{"formula": "a-TiO2 with a surface OH coverage of 4.1 per nm²", "case": "reaction O-H* + Ti(NMe2)4 → O-Ti(NMe2)3* + HNMe2 (Ti(NMe2)4 = tetrakis(dimethylamido)titanium) at a full inhibitor layer of bis(dimethylamino)dimethylsilane (bound by SiMe2(NMe2)2 + H* → SiC4H12N* + C2H7N; 2.0 per nm²), less one molecule per cell,, 1.46 nm² cell", "xc": "optB88-vdW//r²SCAN+rVV10", "remark": "not checked against measurements; one patch of a glass that a learned potential made", "reaction energy before product desorption, relative to the separated reactants [eV]": -1.93, "ΔEr for non-interacting reactants going to non-interacting products [eV]": -1.28}
{"formula": "a (110) superlattice of rutile TiO2 and HfO2", "case": "1 and 1 cation planes in turn, stress-free, space group Pm, the ideal rutile cell's axes a ≤ b", "xc": "DFT (LDA)", "remark": "the same calculation in r2SCAN+rVV10 missed its lab check; the cell is polar, so this may be a frozen ferroelectric's response; undoped rutile TiO2 comes out much too soft", "frequency of the a-polarised soft phonon [cm^-1]": 177, "ω_soft (E ∥ b) [cm^-1]": 177, "polar soft-mode frequency ωSM along c [cm^-1]": 71, "soft-mode dielectric strength normalised to the sum over all polar phonons (E ∥ a)": 0.45, "soft-mode fraction of the ionic dielectric constant along b": 0.45, "proportion of the ionic dielectric response along c arising from the soft phonon": 0.22}
{"formula": "the gas-phase dissociation Ta(NtBu)(NMe2)3 → Ta(NMe2)3 + NtBu", "xc": "B2GP-PLYP-D3(BJ)//ωB97X-D3(BJ)", "remark": "not checked against measurements", "energy required to break the bond at T = 0 K [eV]": 6.42}
{"formula": "molybdenite (MoS2)", "sg": "P63/mmc, No. 194", "case": "Ni on the Mo site", "xc": "DFT-HSE06", "remark": "a charge may not be stable; this method missed its lab check", "upper limit of the stable charge-state range [e]": 0.00, "minimum stable charge state [e]": -4}
{"formula": "clean (110) facet of W", "case": "reaction Si2Cl6 → Si(SiCl3)Cl2* + Cl* at a full inhibitor layer of aniline (bound by aniline → C6H6N* + ½ H2; 2.0 per nm²), 1.48 nm² cell", "xc": "optB88-vdW//r²SCAN+rVV10", "remark": "not checked against measurements; from a constrained structure, not a true saddle; other bonds change too", "saddle-point energy relative to the isolated reactants [eV]": -2.03, "reaction barrier from the adsorbed state [eV]": 0.13, "transition-state energy difference between the inhibited and uninhibited surfaces (inhibited − uninhibited, each at its best site) [eV]": -1.46}
{"formula": "monoclinic ZrO2", "sg": "P21/c", "case": "interstitial Sn, in the lowest form on its migration path", "xc": "DFT-HSE06", "remark": "not checked against measurements", "P_min (q = +4, EF at VBM), lowest principal value of the elastic dipole tensor Pij (P > 0 for expansion) [eV]": 7.1, "elastic dipole P_mid (intermediate eigenvalue, positive for outward expansion of the crystal), charge +4, EF = VBM [eV]": 27.7, "P_max(q = +4, EF = E_VBM), largest eigenvalue of the elastic dipole tensor (positive = expansion) [eV]": 34.7}
{"formula": "2H polytype of MoSe2 (P63/mmc) with rhenium replacing 12.5% of the molybdenum (2.0×10²¹ dopant atoms per cm³)", "case": "bulk layered crystal, periodic array of neutral dopants, at the undoped r2SCAN+rVV10 lattice, no spin-orbit coupling", "xc": "TASK on r²SCAN+rVV10 geometries", "remark": "the same calculation in HSE06 missed its lab check", "calculated doping-induced band gap change between the host-like band edges [eV]": 0.001}
{"formula": "reaction acac* → CH3C(CH)O* + CH3CO* on Ru(10-15)", "case": "acac: acetylacetonate", "xc": "harmonic transition-state theory on RPBE//rev-vdW-DF2", "log10 of the forward rate coefficient in s⁻¹ at 200 °C": 6.9, "log10 of the forward rate coefficient in s⁻¹ at 300 °C": 8.1, "log10 of the forward rate coefficient in s⁻¹ at 400 °C": 8.9, "300 °C reverse rate constant per site at unit coverages, log10(k/s⁻¹)": 10.1}
{"formula": "α-cristobalite SiO2(101) with 4.9 single silanols per nm²", "case": "N atom (in C7H13HfN2; bonded to 2 C and Hf; accepting an H bond from O) of the adsorbed product of the step O-Hf(C5H5)(NMe2)2* + NH3 → O-Hf(C5H5)(NH2)(NMe2)* + HNMe2 (earlier: HfCp(NMe2)3 binds at O-H and loses NMe2 as HNMe2), coverage 0.61 per nm²", "xc": "HSE06 ΔSCF on r²SCAN+rVV10 geometries", "remark": "its lab check passed, but had no case like this; the product may have lower forms", "N 1s binding energy (referenced to the vacuum level of the adsorbate-free surface, calibrated to one measured line) [eV]": 403.60}
{"formula": "amorphous oxide with a metal composition of In:Ga:Zn = 2:3:1", "case": "O atom (bonded to 2 In and 2 Ga at 1.85 to 2.28 Å), defect-free, quenched sample 2", "xc": "HSE06 on r²SCAN geometries", "remark": "such values missed their lab check; a learned potential made the glass; the sign means little, as η is near 1", "¹⁷O NMR quadrupolar coupling parameter C_Q [MHz]": 2.34}
{"formula": "gaseous methoxo(methyl)bis(methylcyclopentadienyl)zirconium (Zr(MeCp)2Me(OMe))", "case": "O atom (bonded to C and Zr), isolated molecule", "xc": "HSE06 ΔSCF on r²SCAN+rVV10 geometries", "remark": "its lab check passed, but lacked some of these elements", "O 1s binding energy (referenced to the vacuum level, calibrated to one measured line) [eV]": 536.27, "O 1s core-level shift with respect to O bound to 2 H atoms in gaseous H2O [eV]": -3.63}
{"formula": "transition state for Al(CH3)3 + Si(NH2)(OSiH3)3 → Al(CH3)2(NH2) + Si(CH3)(OSiH3)3 in the gas phase", "case": "singlet path; second reactant: a molecular model of an amino group on oxide; surface modeled: silicon oxynitride", "xc": "ωB97X-D3(BJ)", "breaking Al–C bond length [Å]": 2.11, "bond order (Mayer) of the Al–C bond undergoing cleavage": 0.59, "breaking Si–N bond length [Å]": 1.87, "bond order (Mayer) of the Si–N bond undergoing cleavage": 0.90, "forming Al–N bond length [Å]": 1.93, "Al–N Mayer bond order (forming bond)": 0.64}
{"formula": "clean (110) facet of Mo", "case": "Mo(C6H6)2 adsorbed on a full inhibitor layer of acetic acid (bound by AcOH → C2H3O* + O* + ½ H2; 3.9 per nm²), 1.54 nm² cell", "xc": "transition-state theory on rev-vdW-DF2//r²SCAN+rVV10", "remark": "not checked against measurements; a structure isn't fully relaxed; with estimated vibrations", "Ea(molecular desorption, 250 °C) in the Arrhenius rate law [eV]": 0.94, "log10 of the rate coefficient for molecular desorption in s⁻¹ at 150 °C": 5.2, "log10 of the rate coefficient for molecular desorption in s⁻¹ at 250 °C": 7.3, "log10 of the rate coefficient for molecular desorption in s⁻¹ at 350 °C": 8.8}
{"formula": "polar orthorhombic (Pca21) Hf0.5Zr0.5O2 with In on 12.5% of the cation sites and compensating vacancies on 3.12% of the O sites", "case": "stress-free, one quasi-random Hf14Zr14In4O62 cell, single domain, axis 1 the long one and 3 along the polarization as counted from fluorite", "xc": "DFT (LDA)", "remark": "not checked against measurements; the polar phase is strongly distorted; functionals disagree widely", "piezo coefficient d33 [pm/V]": -0.2, "piezoelectric strain coefficient d33,f of a laterally clamped film, along c [pm/V]": -0.64}
{"formula": "F_O in low-density a-InGaZnO4 (5.53 g/cm³)", "case": "at an O site originally bonded to In at 2.13 Å, In at 2.16 Å, In at 2.22 Å, In at 2.34 Å", "xc": "DD-PBE0", "remark": "a learned potential made the glass; not checked against measurements; one site in one model", "O vacancy filling energy relative to ½F2 (q = 0 empty, q = +1 filled, EF at the CBM, negative if exothermic) [eV]": -3.67, "O vacancy filling energy relative to ½F2 (q = +2 empty, q = +1 filled, EF at the CBM, negative if exothermic) [eV]": -5.83}
{"formula": "gaseous Zr(OMe)4(NH3)", "case": "name: amminetetramethoxozirconium", "xc": "ωB97M-V without VV10//ωB97X-D3(BJ)", "remark": "not checked against measurements", "isotropic static electronic polarizability [Å^3]": 18.4}
{"formula": "an isolated pair of neutral Ne and Ru atoms", "case": "lowest electronic state found, positive if the Ru end is positive", "xc": "scalar-relativistic r²SCAN", "permanent dipole moment (PDM) at R = 1.1 Å [D]": -3.08, "permanent dipole moment (PDM) at R = 1.2 Å [D]": -2.54, "permanent dipole moment (PDM) at R = 1.3 Å [D]": -1.96, "permanent dipole moment (PDM) at R = 1.4 Å [D]": -1.82, "permanent dipole moment (PDM) at R = 1.5 Å [D]": -1.39, "permanent dipole moment (PDM) at R = 1.6 Å [D]": -1.07}
{"formula": "amorphous In-Ga oxide (In:Ga = 2:1)", "case": "O atom (bonded to 3 In; 3.97 Å from the defect) at interstitial H (charge +1; as a hydroxyl; nearest metals Ga at 2.4 Å, In at 2.4 Å, Ga at 2.6 Å, Ga at 2.6 Å and In at 2.8 Å)", "xc": "DFT-r2SCAN", "remark": "such values missed their lab check; a learned potential made the glass; includes a lasting rearrangement of the glass", "¹⁷O NMR quadrupolar coupling parameter C_Q [MHz]": -3.66, "η (EFG)": 0.78}
{"formula": "MoO2* dissociation to MoO* + O* over O-precovered (12.1 nm⁻²), Si-terminated tetragonal MoSi2(112)", "case": "1.24 nm² cell", "xc": "harmonic transition-state theory on optB88-vdW//rev-vdW-DF2", "remark": "the same calculation in rev-vdW-DF2 missed its lab check on clean surfaces' barriers; the surface itself rearranges; the layer rearranges into a higher form than its reference, and a lower one may exist; the layer has a lower arrangement that the search missed; may include a further rebuilding of the surface", "log10 of the forward rate coefficient in s⁻¹ at 200 °C": 0.1, "log10 of the forward rate coefficient in s⁻¹ at 300 °C": 2.3, "log10 of the forward rate coefficient in s⁻¹ at 400 °C": 3.9}
{"formula": "silicon (110), monolayer hydrogen-terminated (one H per top Si atom), after 4.8 H per nm² are replaced by bromine", "case": "reaction H(surface) + 1/2 Br2(g) → Br(surface) + 1/2 H2(g), 1.25 nm² cell", "xc": "RPBE//r²SCAN+rVV10", "remark": "r2SCAN+rVV10 missed its lab check on metals", "mean reaction energy between zero coverage and this coverage [eV]": -0.95}
{"formula": "hydroxylated bixbyite Y2O3(111), with 3.1 bridging OH per nm²", "case": "reaction OH* + MeSO3H → O3SMe* + H2O (surface group's replacement), 1.94 nm² cell", "xc": "HSE06-D3(BJ)//r²SCAN+rVV10", "remark": "not checked against measurements; a barrierless path may exist; a higher saddle may lie on the way; a lower path may exist; the product isn't quite the equation's; the saddle covers only a later part of the step; the saddle may be that of another motion", "Ea from the start of the path [eV]": 0.02, "energy of the transition state above the separated reactants [eV]": -2.02, "reverse activation barrier measured from the adsorbed final state [eV]": 0.79, "overall energy barrier including desorption (largest rise from any state to a later one) [eV]": 1.04}
{"formula": "TiN(100) (clean surface)", "case": "reaction MoCl5 → MoCl4* + Cl* at a full inhibitor layer of methanethiol (bound by MeSH → CH3S* + ½ H2; 6.2 per nm²), less one molecule per cell,, 1.78 nm² cell, gas at 10 Pa", "xc": "transition-state theory on optB88-vdW//r²SCAN+rVV10", "remark": "not checked against measurements; from a constrained structure, not a true saddle; its electronic state is in doubt; the adsorbed precursor is ionized, so this holds only at about one per cell; the rate leaves out the wait in a deeper state, so may be far too fast; the top may be a constrained point on the way into the layer; with estimated vibrations", "Arrhenius parameter Ea for the rate constant from the adsorbed state at 400 °C [eV]": 0.14, "log10 of the surface reaction rate constant relative to the adsorbed state, k in s⁻¹, T = 400 °C": 11.1, "log10 of the forward rate per site in s⁻¹ at 400 °C, ignoring the reverse reaction": 4.1}
{"formula": "amorphous Al2O3 with 7.2 OH per nm²", "case": "reaction MoCl5 → MoCl4* + Cl* at a full inhibitor layer of butylsilane (bound by SiH3(nBu) + H* → SiC4H11* + H2; 2.7 per nm²), 1.11 nm² cell, gas at 10 Pa", "xc": "transition-state theory on r²SCAN+rVV10", "remark": "not checked against measurements; an unconfirmed saddle; one patch of a glass that a learned potential made; the slab has a lower form; with estimated vibrations", "log10 of the first-order pre-exponential factor for reaction of the adsorbed species in s⁻¹ at 400 °C": 12.4, "log10 of the surface reaction rate constant relative to the adsorbed state, k in s⁻¹, T = 400 °C": 4.2}
{"formula": "wet-etch step in which liquid water breaks the Si-C bond of Si(OH)3-CH2SiH3 (cluster model for SiC or SiCO)", "case": "1 further explicit water, in pure water, an alternative to the lowest path found, dissociative path", "xc": "DLPNO-CCSD(T)/CBS//B3LYP-D4 plus ωB97M-V/SMD solvation", "remark": "this method missed its lab check; rough, as a constrained structure stands in for a saddle", "ΔG‡ at 25 °C (maximum rise in G from the reactants or any prior minimum) [kJ/mol]": 227.7}